DFT results

bare Mo(110), reaction MoOF4 → MoOF3* + F*, 1.12 nm² cell | rev-vdW-DF2//r2SCAN+rVV10 (remark: not checked against measurements) | reaction energy from the separated reactants to the adsorbed products, with the surface annealed -4.22 eV
reaction Ru(C2H5)Cp(CO)2* + O* → Ru(C2H4)Cp(CO)2* + OH* on Ru(0001) | RPBE//rev-vdW-DF2 (remark: this method puts whole depositions too far uphill) | ΔEr (each adsorbed species calculated separately) -0.35 eV